Simulation summary

1. the gas-phase dissociative electron attachment e⁻ + SiCl(OSiH3) → Si(OSiH3)⁻ + Cl: CCSD(T)//ωB97X-D3(BJ) (remark: not checked against measurements) reaction threshold energy from thermochemistry at 0 K 3.86 eV
2. gas-phase ion-pair formation e⁻ + Si(NMe2)3(NEtMe) → Si(NMe2)2(NEtMe)⁺ + NMe2⁻ + e⁻: ωB97M-V//ωB97X-D3(BJ) (remark: not checked against measurements) reaction threshold energy from thermochemistry at 0 K 8.61 eV
3. the gas-phase dissociative ionization e⁻ + Sn(NH2)2 → Sn(NH2)⁺ + NH2 + 2 e⁻: B2GP-PLYP-D3(BJ)//ωB97X-D3(BJ) (remark: not checked against measurements) reaction threshold energy from thermochemistry at 0 K 9.77 eV
4. CFBr2⁺ formation from gas-phase CFBr3 (e⁻ + CFBr3 → CFBr2⁺ + Br + 2e⁻): PBE0-D3(BJ)//ωB97X-D3(BJ) reaction threshold energy from thermochemistry at 0 K 10.46 eV
5. the gas-phase dissociative ionization e⁻ + Bi(NMe2)3 → Bi(NMe2)2 + NMe2⁺ + 2 e⁻: r2SCAN-D4//ωB97X-D3(BJ) (remark: not checked against measurements; a ground state's spin is unsure; the ion is taken intact, though it has a lower isomer) reaction threshold energy from thermochemistry at 0 K 10.33 eV
6. the gas-phase dissociative electron attachment e⁻ + C2F3 → CF2⁻ + CF, parent molecule: trifluorovinyl radical: CCSD(T)//ωB97X-D3(BJ) (remark: not checked against measurements) reaction threshold energy from thermochemistry at 0 K 2.55 eV
7. Ir(PF3)⁻ formation by electron attachment to gas-phase IrH(PF3) with loss of a neutral hydrogen atom: CCSD(T)//ωB97X-D3(BJ) (remark: not checked against measurements; a ground state's spin is unsure) reaction threshold energy from thermochemistry at 0 K 1.41 eV
8. electron-induced breakup of a free Si2HCl5 molecule into structurally rearranged SiCl3SiHCl⁺, a neutral chlorine atom and 2 outgoing electrons, parent molecule: pentachlorodisilane: PBE0-D3(BJ)//ωB97X-D3(BJ) (remark: not checked against measurements) reaction threshold energy from thermochemistry at 0 K 12.06 eV